Compound	Case	Method	Remark	Result
a-In–Ga–Zn–O with cation ratio In:Ga:Zn = 3:2:1	O atom (bonded to 1 In, 1 Ga and 1 Zn; to 1 In, 2 Ga and 1 Zn without the defect; 2.69 Å from the defect) at interstitial H (charge +1; as a hydroxyl; nearest metals Ga at 2.5 Å, In at 2.6 Å, In at 2.7 Å, In at 2.8 Å and In at 2.8 Å)	r2SCAN	such values missed their lab check; a learned potential made the glass; the sign means little, as η is near 1	NQCC C_Q for ¹⁷O -3.53 MHz; quadrupolar asymmetry parameter η_Q 0.96
a-In–Ga–Zn–O with cation ratio In:Ga:Zn = 2:1:3	O atom (bonded to 1 In, 1 Ga and 2 Zn; 3.02 Å from the defect) at interstitial H (charge -1; as H on metal; nearest metals Zn at 1.7 Å, Zn at 1.9 Å, Zn at 2.5 Å, Zn at 2.8 Å and Zn at 3.1 Å)	HSE06 on r²SCAN geometries	such values missed their lab check; a learned potential made the glass; usually not the lowest form at this charge; includes a lasting rearrangement of the glass	NQCC C_Q for ¹⁷O -2.07 MHz
a-In–Ga–Zn–O with cation ratio In:Ga:Zn = 2:3:1	O atom (bonded to 2 In and 2 Zn; 2.82 Å from the defect) at an O vacancy (charge 0; the missing O was bonded to 2 Ga and 1 Zn; nearest metals Ga at 1.5 Å, Zn at 1.8 Å, In at 2.5 Å, Ga at 3.0 Å and Zn at 3.2 Å)	LAK on r²SCAN geometries	such values missed their lab check; a learned potential made the glass	NQCC C_Q for ¹⁷O 4.38 MHz
amorphous In-Zn oxide (In:Zn = 2:1)	O atom (bonded to 1 In and 2 Zn; 2.08 Å from the defect) at an O vacancy (charge 0; the missing O was bonded to 2 In and 1 Zn; nearest metals In at 1.5 Å, In at 1.9 Å, Zn at 2.1 Å, Zn at 3.6 Å and In at 3.6 Å)	HSE06 on r²SCAN geometries	such values missed their lab check; a learned potential made the glass; includes a lasting rearrangement of the glass	NQCC C_Q for ¹⁷O 4.90 MHz
non-crystalline In-Ga oxide of metal composition In:Ga = 1:5	O atom (bonded to 1 In and 2 Ga; 3.09 Å from the defect) at an O vacancy holding one H (charge -1; as H on metal; the missing O was bonded to 1 In and 2 Ga; nearest metals In at 1.8 Å, Ga at 2.0 Å, Ga at 2.2 Å, Ga at 3.3 Å and Ga at 3.5 Å)	r2SCAN	such values missed their lab check; a learned potential made the glass; metals trap two of the electrons, and in HSE06 such forms are almost never as stable as charge +1	NQCC C_Q for ¹⁷O 4.15 MHz; quadrupolar asymmetry parameter η_Q 0.86
amorphous Ga-Zn oxide (Ga:Zn = 1:2)	O atom (bonded to 1 Ga and 2 Zn; 2.82 Å from the defect) at an O vacancy (charge 0; the missing O was bonded to 1 Ga and 2 Zn; nearest metals Zn at 1.6 Å, Zn at 1.6 Å, Ga at 1.6 Å, Zn at 3.3 Å and Zn at 3.4 Å)	LAK on r²SCAN geometries	such values missed their lab check; a learned potential made the glass	NQCC C_Q for ¹⁷O 4.10 MHz
a-In–Ga–Zn–O with cation ratio In:Ga:Zn = 1:4:1	O atom (bonded to 3 Ga; 3.10 Å from the defect) (the lower in coupling of 2 such) at interstitial H (charge -1; as H on metal; nearest metals Ga at 1.7 Å, Ga at 1.8 Å, Ga at 2.6 Å, Zn at 2.7 Å and In at 3.1 Å)	LAK on r²SCAN geometries	such values missed their lab check; a learned potential made the glass; usually not the lowest form at this charge	NQCC C_Q for ¹⁷O 5.31 MHz
non-crystalline Ga-Zn oxide of metal composition Ga:Zn = 2:1	O atom (bonded to 3 Ga; 3.69 Å from the defect) at interstitial H (charge +1; as a hydroxyl; nearest metals Zn at 2.3 Å, Ga at 2.4 Å, Zn at 2.8 Å, Ga at 3.0 Å and Ga at 3.1 Å)	HSE06 on r²SCAN geometries	such values missed their lab check; a learned potential made the glass	NQCC C_Q for ¹⁷O 6.14 MHz
glassy Ga2O3	O atom (bonded to 3 Ga; 2.81 Å from the defect) at an O vacancy (charge +2; the missing O was bonded to 3 Ga; nearest metals Ga at 2.4 Å, Ga at 2.7 Å, Ga at 2.8 Å, Ga at 3.0 Å and Ga at 3.0 Å)	HSE06 on r²SCAN geometries	such values missed their lab check; a learned potential made the glass	NQCC C_Q for ¹⁷O 5.25 MHz
non-crystalline In-Zn oxide of metal composition In:Zn = 1:2	O atom (bonded to 4 Zn at 1.93 to 2.03 Å), pristine structure from quench run 3	r2SCAN	such values missed their lab check; a learned potential made the glass	NQCC C_Q for ¹⁷O 1.22 MHz; quadrupolar asymmetry parameter η_Q 0.27
amorphous In-Ga oxide (In:Ga = 1:2)	O atom (bonded to 1 In and 2 Ga at 1.87 to 2.16 Å), defect-free, quenched sample 8	r2SCAN	such values missed their lab check; a learned potential made the glass	NQCC C_Q for ¹⁷O 4.87 MHz; quadrupolar asymmetry parameter η_Q 0.42
non-crystalline In-Zn oxide of metal composition In:Zn = 5:1	O atom (bonded to 2 In and 1 Zn; 3.80 Å from the defect) at interstitial H (charge -1; as a hydroxyl; nearest metals Zn at 2.3 Å, Zn at 2.6 Å, In at 2.7 Å, In at 2.7 Å and In at 3.0 Å)	LAK on r²SCAN geometries	such values missed their lab check; a learned potential made the glass; it may ionize in a larger cell; metals trap two of the electrons, and in HSE06 such forms are almost never as stable as charge +1; includes a lasting rearrangement of the glass	NQCC C_Q for ¹⁷O 3.11 MHz